Simulation summary

α-cristobalite SiO2(101) with 4.9 single silanols per nm², band of the wag of NH2 bonded to N (mixed with the antisymmetric Mo-Cl stretch of Cl bonded to Mo; skeletal bend at Mo bonded to three Cl, N and O; one mode per cell) at the reacting site after the step O-MoCl4* + N2H4 → O-MoCl3(NHNH2)* + HCl (earlier: MoCl5 binds at O-H and loses Cl as HCl), 1.6 nm² cell | rev-vdW-DF2 (remark: such values missed their lab check in r2SCAN+rVV10; the product may have lower forms) | harmonic vibrational frequency: 475 1/cm